{"formula": "low-density amorphous InGaZnO4 (4.75 g/cm³)", "case": "O atom (bonded to 2 In, 1 Ga and 1 Zn; 3.47 Å from the defect) at an O vacancy holding one H (charge -1; as H on metal; the missing O was bonded to 2 In and 1 Ga; nearest metals Ga at 1.9 Å, In at 2.0 Å, In at 2.2 Å, Zn at 3.3 Å and Zn at 3.4 Å)", "xc": "DFT (r2SCAN)", "remark": "not checked against measurements; a learned potential made the glass; the structure isn't a minimum in HSE06; metals trap two of the electrons, and in HSE06 such forms are almost never as stable as charge +1; without the cell's charged background, about 0.2 eV higher per unit of positive charge; with the core hole its sign may differ", "ΔEB(O 1s, initial state) with respect to the pristine-film O average [eV]": 0.41, "ΔEB(O 1s, initial state) with respect to the same site in the defect-free cell [eV]": 0.27}